{"formula": "LaNbPO", "sg": "P4/nmm", "case": "S substituting for O, 1 in 8", "xc": "DFT (r2SCAN)", "N(E) within ~0.4 eV of EF [states/eV per atom]": 0.351}
{"formula": "CaGeNi", "sg": "No. 129", "case": "In_Ge center, 1/8 substitution", "xc": "vdW-DF2", "N(E) within ~0.4 eV of EF [states/eV per atom]": 0.805}
{"formula": "AgFe₂S₃", "sg": "No. 14", "xc": "DFT (PBEsol)", "remark": "doubtful", "N(E) within ~0.4 eV of EF [states/eV per atom]": 0.629, "spin polarization near the Fermi level [%]": -6.78, "largest atomic spin magnetic moment [μB]": 1.520}
{"formula": "orthorhombic LaTiO3", "sg": "Pnma", "case": "Sr substituting for La, 1 in 8", "xc": "r2SCAN+SOC", "N(E) within ~0.4 eV of EF [states/eV per atom]": 0.444}
{"formula": "6R-TaSe2", "sg": "R3m", "case": "Hf substituting for Ta (site 2 of 2), 5.56% Hf", "xc": "rVV10", "remark": "doubtful: the cells may differ in a second way, such as a distortion that only some of them made, so their differences needn't come from the stated change", "N(E) within ~0.4 eV of EF [states/eV per atom]": 0.536}
{"formula": "Ir₂NbRh", "sg": "No. 123", "case": "Ta_Nb center, dopant: Ta, 12.5%", "xc": "DFT (r2SCAN)", "N(E) within ~0.4 eV of EF [states/eV per atom]": 0.426}
{"formula": "CrCu₂Ti₆V₆", "sg": "No. 69", "xc": "r2SCAN+rVV10", "N(E) within ~0.4 eV of EF [states/eV per atom]": 1.262}
{"formula": "epsilon-CFe₃", "case": "Va_Fe⁰ center, 24-atom supercell", "xc": "HISS", "N(E) within ~0.4 eV of EF [states/eV per atom]": 0.199, "spin polarization near the Fermi level [%]": -32.56, "net spin magnetic moment per cell [μB]": 45.69, "largest atomic spin magnetic moment [μB]": 2.986}
{"formula": "AlIrSc₂", "sg": "No. 225", "case": "Ta_Sc center, 1/16 substitution", "xc": "TPSS", "N(E) within ~0.4 eV of EF [states/eV per atom]": 0.486}
{"formula": "Hf2CoAl8", "sg": "P4/mmm", "xc": "DFT (r2SCAN)", "N(E) within ~0.4 eV of EF [states/eV per atom]": 0.354}
{"formula": "Ti2Ir2In", "sg": "P4/mbm", "case": "neutral Ir vacancy, 40-atom cell", "xc": "r2SCAN+SOC", "N(E) within ~0.4 eV of EF [states/eV per atom]": 0.594}
{"formula": "S₄SnTa", "sg": "No. 11", "xc": "rVV10", "N(E) within ~0.4 eV of EF [states/eV per atom]": 0.281, "arithmetic mean of the Voigt and Reuss shear moduli [GPa]": 24.66, "Hill Young's modulus EH [GPa]": 61.37, "Poisson's ratio νH in the Hill approximation": 0.244}
{"formula": "AsPdRu", "sg": "No. 216", "case": "Ge_As center, 1/16 substitution", "xc": "OFR2", "N(E) within ~0.4 eV of EF [states/eV per atom]": 0.534}
{"formula": "Y4Ni3PdAs4", "sg": "Pmm2", "xc": "DFT (r2SCAN)", "N(E) within ~0.4 eV of EF [states/eV per atom]": 0.374}
{"formula": "GaInLa₂Zn₄", "sg": "No. 25", "xc": "BEEF-vdW", "N(E) within ~0.4 eV of EF [states/eV per atom]": 0.494}
{"formula": "YFe2Ga2C", "sg": "P4/mmm", "case": "Lu substituting for Y, 1 in 4", "xc": "hybrid DFT (HSE06)", "N(E) within ~0.4 eV of EF [states/eV per atom]": 0.253}
{"formula": "MoRu4Al3", "sg": "P4/mmm", "case": "neutral Ru vacancy, 32-atom cell", "xc": "LAK", "N(E) within ~0.4 eV of EF [states/eV per atom]": 0.376}
{"formula": "Ca2Au3Zn4Al", "sg": "P-4m2", "xc": "hybrid DFT (HSE06)", "N(E) within ~0.4 eV of EF [states/eV per atom]": 0.342}
{"formula": "Co₂Ni₅Pd", "sg": "No. 160", "case": "Pt_Ni center (site 2 of 5), dopant: Pt, 20%", "xc": "SCAN", "N(E) within ~0.4 eV of EF [states/eV per atom]": 0.896, "spin polarization near the Fermi level [%]": -66.84, "net spin magnetic moment per cell [μB]": 7.439, "largest atomic spin magnetic moment [μB]": 1.970}
{"formula": "AlNi₅SSe", "sg": "No. 63", "xc": "r2SCAN+rVV10", "N(E) within ~0.4 eV of EF [states/eV per atom]": 0.512, "ΔH_mix relative to Ni₅AlSe₂ (I4/mmm) and Ni₅AlS₂ (I4/mmm) [meV per atom]": -0.831}
{"formula": "Cu₄HfZn₄", "sg": "No. 139", "case": "In_Zn center, 1/12 substitution", "xc": "DFT (PBEsol)", "N(E) within ~0.4 eV of EF [states/eV per atom]": 0.333}
{"formula": "Al₃Hf₃NiPt₂", "sg": "No. 157", "case": "Pt_Hf⁰ center, 27-atom supercell", "xc": "r2SCAN-L", "N(E) within ~0.4 eV of EF [states/eV per atom]": 0.464}
{"formula": "C₄Nb₄TiW", "sg": "No. 2", "case": "Va_Nb⁰ center (site 1 of 2), 30-atom supercell", "xc": "DFT (PBEsol)", "N(E) within ~0.4 eV of EF [states/eV per atom]": 0.423}
{"formula": "BiO₆Ru₃", "sg": "No. 146", "xc": "DFT (r2SCAN)", "N(E) within ~0.4 eV of EF [states/eV per atom]": 0.635}
{"formula": "phi-AgIn₂", "case": "Ta_In center, 1/16 substitution", "xc": "hybrid DFT (HSE06)", "N(E) within ~0.4 eV of EF [states/eV per atom]": 0.393}
{"formula": "AlMoN₃Zr", "sg": "No. 107", "case": "S_N center (next to 4 Al, 1 Mo and 1 Zr), dopant: S, 6.67%", "xc": "DFT (PBEsol)", "N(E) within ~0.4 eV of EF [states/eV per atom]": 0.384}
{"formula": "Zr3Pd4", "sg": "R-3", "case": "Ni substituting for Pd (site 2 of 3), 1 in 16", "xc": "hybrid DFT (HSE06)", "N(E) within ~0.4 eV of EF [states/eV per atom]": 0.524}
{"formula": "CInZr₃", "sg": "No. 221", "case": "Nb_Zr center, dopant: Nb, 8.33%", "xc": "r2SCAN+SOC", "remark": "doubtful: the cells may differ in a second way, such as a distortion that only some of them made, so their differences needn't come from the stated change", "N(E) within ~0.4 eV of EF [states/eV per atom]": 0.533}
{"formula": "Al₂Mo", "sg": "No. 63", "case": "Oᵢ⁰ center, 36-atom supercell", "xc": "DFT (PBEsol)", "N(E) within ~0.4 eV of EF [states/eV per atom]": 0.336}
{"formula": "As₃Ga₃Ti₁₀", "sg": "No. 189", "xc": "HSE12", "N(E) within ~0.4 eV of EF [states/eV per atom]": 0.376}
{"formula": "AlCr₆P", "sg": "No. 200", "case": "Cr_Al⁰ center, 32-atom supercell", "xc": "hybrid DFT (HSE06)", "N(E) within ~0.4 eV of EF [states/eV per atom]": 0.558}
{"formula": "α-Ti", "case": "Al_Ti center, 1/36 substitution", "xc": "DFT (PBEsol)", "N(E) within ~0.4 eV of EF [states/eV per atom]": 1.243}